- Rh2IrZn9 (space group P-1), 193Ir Mössbauer spectrum: r²SCAN Ir Mössbauer isomer shift with respect to iridium metal -0.59 mm/s
- GaIrO4 (space group P21/c), 193Ir Mössbauer spectrum: r²SCAN Ir Mössbauer isomer shift with respect to iridium metal -0.10 mm/s
- Ir2GaAl (space group Fm-3m), 193Ir Mössbauer spectrum: r²SCAN Ir Mössbauer isomer shift with respect to iridium metal -0.94 mm/s, Ir Mössbauer ΔE_Q 0.00 mm/s
- Y6IrSe3S2 (space group C2/m), 193Ir Mössbauer spectrum: r²SCAN Ir Mössbauer isomer shift with respect to iridium metal 3.33 mm/s
- YRuIrSi2 (space group I-4m2), 193Ir Mössbauer spectrum: r²SCAN Ir Mössbauer isomer shift with respect to iridium metal 0.15 mm/s